First-principles data

AgAl3As2S2 in Pmc21, carriers: holes | HSE06 | mh* in the lightest direction (HSE06): 0.20 m_e | maximum effective mass of holes over all directions with the HSE06 hybrid functional: 12.38 m_e | assured m*_DOS,h (HSE06): 0.89 m_e | valence band complexity factor Nv*K* from HSE06: 2.4 | assured hole Fermi surface complexity factor (HSE06): 2.4 | min[E_VB1(k) − E_VB2(k)] for the top two valence bands near the VBM (HSE06): 0.27 eV
V6CN in P-1 | r²SCAN | energy above the convex hull of competing phases: 49 meV/atom | density of states at the Fermi level: 0.50 per eV per atom
cubic Hf3N4 in I-43d | r²SCAN | magnetic moment: 0.00 μB/atom
Y2ScAlO6 in P21/c | HSE06 | magnetic moment: 0.00 μB/atom
GdBeAlO4 in Pnma | r²SCAN (remark: the magnetic order is undecided) | maximum magnetic moment on an individual atom: 6.83 μB | magnetisation μ0M: 0.00 T | energy advantage of parallel spin alignment over the best alternative arrangement: 0.0 meV per magnetic atom
(10-14) RbScTe2 surface in R-3m | r2SCAN+rVV10 | ionization energy: 4.44 eV
Mn5Al4Bi in P4/nmm | r²SCAN (remark: the magnetic order is undecided) | maximum magnetic moment on an individual atom: 3.43 μB | magnetisation μ0M: 0.00 T | magnitude of the spin polarisation of the Fermi-level density of states: 0.00 % | energy advantage of parallel spin alignment over the best alternative arrangement: -43 meV per magnetic atom
magnesium antimonate (MgSb2O6) in P-31m, (0001)-oriented surface | r²SCAN | ionization energy: 7.43 eV
HfSnS4 in P2/m | r2SCAN+rVV10 | E_form: -1.10 eV/atom
Mg8MnMo15O32 in P-1 | r2SCAN+U | E_form: -2.25 eV/atom
Ca6Cu6BiSbP4 in Amm2 | r2SCANh | E_form: -0.90 eV/atom
Gd2O2Te in I4/mmm | r2SCAN+rVV10 | volumetric mass density: 8.07 g/cc | atomization energy per atom: 6.60 eV/atom
BiReO4 in Cmcm | r²SCAN | volumetric mass density: 9.57 g/cc | energy above the convex hull of competing phases: 3 meV/atom | atomization energy per atom: 5.11 eV/atom | density of states at the Fermi level: 0.17 per eV per atom
Ba8Bi4Rh3IrO20 in P1, (001) surface | r2SCAN+rVV10 (remark: from the mean of two faces 0.6 eV apart) | VBM depth below vacuum (semi-local functional): 2.30 eV | semi-local DFT electron affinity (EA): 1.98 eV
TcGaGe in Cmcm | PBEsol | magnetic moment: 0.00 μB/atom
CaPbS2 in R-3m | r2SCAN+rVV10 | elastic shear modulus: 36 GPa | elastic modulus (E): 91 GPa
SrAg15CuCd7Ge8Se32 in P1 | HSEsol | volumetric mass density: 5.73 g/cc
BaGa4O7 in P-31c | a search for surface states (r2SCAN) (remark: may differ on a face or cut of like energy) | theoretical total in-gap energy width of surface states: 0.39 eV | theoretical energy by which filled surface states extend into the bandgap: 0.34 eV | theoretical band gap narrowing due to unoccupied surface states: 0.05 eV
TiTaCN in P63mc | r²SCAN | cell volume per atom: 10.3 Å^3/atom
VP2O6 in C2/c | r2SCAN+U | volumetric mass density: 3.13 g/cc | energy above the convex hull of competing phases: 13 meV/atom
Ca3SnO in P63/mmc | HSE06 | E_form: -1.64 eV/atom
CuMg8Zn6AlSe16 in I-42m, point defect Li_Mg | the study of a defect (r2SCAN, against HSE06's band edges, with one trapped carrier's self-interaction removed) | mid-gap defect formation energy in the most favourable chemical-potential limit: 0.13 eV
ReB6O12 in P-1 | r²SCAN | theoretical minimum direct band gap: 0.39 eV
Ca2FeCrO5 in Pmc21 | r2SCAN+U | bulk modulus B: 131 GPa